DFT results

compound	symmetry	system	functional	formation energy ΔE$_{f}$ of the ionised Ge impurity at E$_{F}$ = E$_{C}$ [eV]
magnesium aluminum tin arsenide (Mg$_{8}$Al$_{11}$Sn$_{8}$As$_{27}$)	I$\bar{4}$	substitutional germanium on the aluminum site (GeAl)	derived from HSE06, and from a hydrogen-like model (on r2SCAN+rVV10's band mass), and from the study of a defect (r2SCAN+rVV10, against HSE06's band edges)	-0.27